SrO2, (100) film, about 10 Å thick, with S for the outermost O
functional: DFT-PBEsol
mean nearest-neighbor separation: 1.904 Å
z_max − z_min of the atomic positions: 9.828 Å
nearest-neighbor distance between a substituted site and the rest of the film: 1.775 Å

orthorhombic ordered In1.5Al1.5BN4 [Cmm2, #35], neutral point defect V_Al (site 2 of 2), 32-atom host supercell
functional: DFT-PBEsol
remark: doubtful: the moment doesn't fit the electron count, so bands are partly filled on this k-mesh
total spin magnetic moment of the cell: 2.785 μB
maximum site-projected spin moment: 0.368 μB

LaIrSbO6 [P312], (11-20) surface, 5.3 Å film
functional: DFT-r2SCAN
γ_surf: 1.25 J/m^2

hexagonal La2PtPdP2 [P-6m2, #187], neutral point defect V_La, 24-atom host supercell
functional: DFT-PBEsol
DOS within ~0.4 eV of EF: 0.373 states/eV per atom

hexagonal CaSb [P-62m, #189], point defect Cd_Sb (site 2 of 2), 1/18 substitution
functional: DFT-r2SCAN
calculated E_LUMO − E_HOMO: 0.000 eV

trigonal CoNiCu4 [P3m1, #156], (11-20) surface plane, slab thickness = 5.0 Å
functional: AM05
net magnetic moment μ: 0.39 μB per atom

zeta-Cu10Sn3 [P63/m, #176], point defect Ni_Cu (site 2 of 4), 1/20 substitution
functional: DFT-r2SCAN
remark: doubtful
DOS within ~0.4 eV of EF: 0.251 states/eV per atom

tetragonal ordered In0.6Ga0.4P [I-4m2, #119]
functional: GW (G₀W₀@PBE)
calculated bandgap energy: 1.53 eV

orthorhombic ZrTa5C6 [Cmmm, #65]
functional: mTASK
DOS within ~0.4 eV of EF: 0.267 states/eV per atom

rhombohedral WMo5N6 [R32, #155]
functional: DFT-r2SCAN
length of lattice vector a: 4.958 Å
cell length c: 17.07 Å

KHgSe [C2/m], (001) surface, 7.2 Å film
functional: DFT-r2SCAN
γ_surf: 0.17 J/m^2

trigonal SrIrGaO6 [P312, #149], point defect Pb_Ga, 1/6 substitution
functional: DFT-r2SCAN
length of lattice vector a: 5.202 Å
cell length c: 5.327 Å
average bond length at the dopant site (6 nearest neighbors): 2.182 Å
relative change in volume per atom: 1.672 %